DFT results

a free-standing (011) film of 12 cation layers cut from polar orthorhombic (Pca21) HfO2, polar axis c, bare
functional: r2SCAN+rVV10
remark: this method missed its lab check; it may have no barrier to the lower form; only metastable
expansion (+) or contraction (−) of the 7–8 cation layer spacing relative to bulk (numbering starts at the face the polarization points toward): -1.1 %

polar o-phase (Pca21) ZrO₂ (001) film with 8 layers of metal ions and vacuum on both sides, polar axis [001], no adsorbates, faces labeled by the initial (as-cut) polarization direction
functional: r2SCAN+rVV10
remark: this method missed its lab check; the film left that phase as it relaxed, and what it became depends on the search
expansion (+) or contraction (−) of the 7–8 cation layer spacing relative to bulk (numbering starts at the face the polarization points toward): 4.5 %